With MS2, we obtain for a 2D sheet of SnGeS₂Se₂ (εxx = +2%, other strain components zero, x ∥ shortest lattice vector) an ionisation energy of 6.3 eV. Calculations on a 2D sheet of AlBAs₂ with PBE0@PBE yield an ionisation energy of 5.8 eV. Calculations on a 2D sheet of ZrPtS₂Se₂ (uniaxially strained in-plane by +3%, normal to a shortest lattice vector, remaining dimensions unchanged) with TPSS (remark: doubtful) yield an ionisation energy of 5.5 eV. With PBE, we obtain for a 2D sheet of MoW₃Se₆Te₂ (-1% in-plane uniaxial strain perpendicular to the shortest lattice vector) (remark: doubtful) an ionisation energy of 4.8 eV. Calculations on a 2D sheet of Al₆Te₃SeS₂ with HSE06@PBE (remark: doubtful) yield an ionisation energy of 5.9 eV. Calculations on a 2D sheet of ordered W₀.₅Mo₀.₅O₃ with PBEsol+SOC (remark: doubtful) yield an ionisation energy of 8.2 eV. Calculations on a 2D sheet of SbOBr (in the VOBr lattice) with HSE06 yield an ionisation energy of 6.7 eV. With HSE06@PBE, we obtain for a 2D sheet of Sb₂STe₂ (remark: doubtful) an ionisation energy of 5.8 eV. Calculations on a 2D sheet of AsI₃ with PBE+D3(BJ) yield an ionisation energy of 6.2 eV. With PBE, we obtain for a sheet of W2Se3S (remark: doubtful) an ionisation energy of 5.1 eV. With PBEsol, we obtain for a 2D sheet of GeCrTe₃ (strained +3.2% along both in-plane axes) an ionisation energy of 5.3 eV. Calculations on a sheet of In3Al2GaSe6 (+0.75% biaxial strain in its plane) with PBE0@PBE (remark: doubtful) yield an ionisation energy of 7.0 eV. Calculations on a 2D sheet of GeSb₂Te₄ with PBEsol (remark: doubtful) yield an ionisation energy of 5.1 eV. With HSEsol, we obtain for a 2D sheet of InI (strained -0.8% along both in-plane axes) an ionisation energy of 5.1 eV. Calculations on a 2D sheet of HfPtSe₂Te₂ with r2SCAN (remark: doubtful) yield an ionisation energy of 4.9 eV. With PBEsol, we obtain for a 2D sheet of Sn₂CO₂ an ionisation energy of 7.2 eV. With PBE, we obtain for a 2D sheet of HfZrS₂Se₂ (strained -1% along both in-plane axes) an ionisation energy of 5.7 eV. With r2SCAN, we obtain for a 2D sheet of Sn₂PtSSe₅ (remark: doubtful) an ionisation energy of 6.0 eV. Calculations on a 2D sheet of BiSbSe₃ (+1% uniaxial strain along the shortest lattice vector) with PBE yield an ionisation energy of 5.7 eV. Calculations on a 2D sheet of MoTe₂ with RPBE yield an ionisation energy of 4.8 eV. Calculations on a 2D sheet of ordered Ge₀.₅Sn₀.₅Cl₂ with HSE03 yield an ionisation energy of 7.3 eV. Calculations on a 2D sheet of HgGeS₂ with r2SCAN+rVV10 (remark: doubtful) yield an ionisation energy of 6.0 eV. Calculations on a 2D sheet of WS₂ with PBE yield an ionisation energy of 5.7 eV. Calculations on a 2D sheet of HfSSe with PBE yield an ionisation energy of 5.8 eV. Calculations on a 2D sheet of GeBrI (strained +0.5% along both in-plane axes) with r2SCAN (remark: doubtful) yield an ionisation energy of 6.7 eV. With r2SCAN, we obtain for a sheet of Sn3Se4S2 (-2% uniaxial strain in its plane, at right angles to a shortest lattice vector) an ionisation energy of 6.4 eV. Calculations on a 2D sheet of ZrSnP₂Cl₂ with HSE06 (remark: doubtful) yield an ionisation energy of 6.1 eV. With PBEsol, we obtain for a 2D sheet of InSe (uniaxially strained in-plane by +2.4%, normal to a shortest lattice vector, remaining dimensions unchanged) an ionisation energy of 5.9 eV. With rSCAN, we obtain for a 2D sheet of InSbS₃ (in the BiSbS₃ lattice) (remark: doubtful) an ionisation energy of 6.6 eV. With LDA, we obtain for a 2D sheet of PtSSe (remark: doubtful) an ionisation energy of 6.5 eV. Calculations on a 2D sheet of CuTe₂Br (in the CuTe₂Cl lattice) with PBE+D3(BJ) yield an ionisation energy of 5.0 eV. Calculations on a 2D sheet of PTeAsSe₂ with r2SCAN (remark: doubtful) yield an ionisation energy of 4.8 eV.